Computed values

GaYI4 in C2/m, 2D form, 1 layer; TASK; CBM depth below vacuum: 3.15 eV
MnSrTeO6 in P312, (11-20)-oriented surface, 5.1 Å film; r2SCAN+rVV10; CBM depth below vacuum: 4.99 eV
PtRbCsC2 in P3m1, (11-20)-oriented surface, 8.2 Å film; HSE06; CBM depth below vacuum: 1.52 eV
HgCdMgS3, slab cut parallel to the (010) plane, about 8 Å thick ({100} on the underlying tetragonal axes), with Te for the outermost S; PBEsol; CBM depth below vacuum: 4.02 eV
Rb2AsOF5 in I4mm, (100)-oriented surface, 8.9 Å film; PBEsol+D3(BJ); CBM depth below vacuum: 2.43 eV
Pt3TeSe5 in R3, sheet, 2 layers; rVV10 (remark: doubtful); CBM depth below vacuum: 4.99 eV
AlGa4As4Sb in R3m, (11-20)-oriented surface, 4.1 Å film; r2SCAN; CBM depth below vacuum: 3.64 eV
CsBH4, (001) film, about 14 Å thick (on the ordered crystal's own axes), with F for the outermost H; HISS; CBM depth below vacuum: 1.09 eV
MgCaP2Se6 in R3, 2D form, 2 layers; LDA; CBM depth below vacuum: 4.33 eV
W2SeTe3 in Cm, sheet, 4 layers; MVS (remark: doubtful); CBM depth below vacuum: 3.61 eV
LaAuAsH in P3m1, (11-20) surface, 8.7 Å film; PBEsol; CBM depth below vacuum: 3.66 eV
HgTlCl in P4/nmm, (100) surface, 10.9 Å film; r2SCAN; CBM depth below vacuum: 3.72 eV